With DFT-HSE06, we obtain for AgGaP2S6 [C2] a clamped-ion dielectric permittivity ε(∞) of 6.07, a refractive index (RI) of 2.46, a Δn of 0.552, a sub-bandgap reflectance of 0.179 and an electronic polarisability of 30.8 Å³ per formula unit.
Calculations on CuPt-ordered Ga2AsP with DFT-HSE06 yield a clamped-ion dielectric permittivity ε(∞) of 9.75, a refractive index (RI) of 3.12, a Δn of 0.000, a sub-bandgap reflectance of 0.265 and an electronic polarisability of 15.3 Å³ per formula unit.
With DFT-HSE06, we obtain for TiVO4 [C2/m] a clamped-ion dielectric permittivity ε(∞) of 5.08, a refractive index (RI) of 2.25, a Δn of 0.130, a sub-bandgap reflectance of 0.148 and an electronic polarisability of 9.69 Å³ per formula unit.
Calculations on GaPSe4 [P21/c] with r²SCAN and r²SCAN+rVV10 yield a clamped-ion dielectric permittivity ε(∞) of 6.13, a lattice contribution to the static dielectric constant of 1.59, a refractive index (RI) of 2.48, a Δn of 0.241, a sub-bandgap reflectance of 0.180 and an electronic polarisability of 23.9 Å³ per formula unit.
When CaMgSiO4 (Pnma) is measured, the refractive index is 1.649 (monticellite (olivine type), at 589 nm) and the size of the birefringence is 0.011 (monticellite, may contain up to 10% forsterite in solid solution). With DFT-r2SCAN, we obtain for monticellite (calcium magnesium orthosilicate) a clamped-ion dielectric permittivity ε(∞) of 2.75, a lattice contribution to the static dielectric constant of 4.50, a refractive index (RI) of 1.66, a Δn of 0.004, a sub-bandgap reflectance of 0.061 and an electronic polarisability of 7.48 Å³ per formula unit.
With DFT-r2SCAN, we obtain for Ba3SrSb2O9 [P-1] a clamped-ion dielectric permittivity ε(∞) of 3.55, a lattice contribution to the static dielectric constant of 16.9, a refractive index (RI) of 1.88, a Δn of 0.022, a sub-bandgap reflectance of 0.094 and an electronic polarisability of 27.0 Å³ per formula unit.
Calculations on Sr3ZnSb2O9 [P-3m1] with DFT-r2SCAN (remark: has imaginary modes) yield a clamped-ion dielectric permittivity ε(∞) of 4.01, a refractive index (RI) of 2.00, a Δn of 0.021, a sub-bandgap reflectance of 0.112, an electronic polarisability of 23.0 Å³ per formula unit and a frequency of the highest polar LO mode of 791 cm⁻¹.
With DFT-r2SCAN, we obtain for CaH2P4O12 [P21/c] a clamped-ion dielectric permittivity ε(∞) of 2.33, a lattice contribution to the static dielectric constant of 2.80, a refractive index (RI) of 1.53, a Δn of 0.030, a sub-bandgap reflectance of 0.043 and an electronic polarisability of 17.9 Å³ per formula unit.